Computed values

Calculations on rhombohedral Al1 As2 Ca1 Ga1 (R3m) (start: r²SCAN) with GW (G₀W₀@r²SCAN) yield a calculated band gap Eg of 1.02 eV.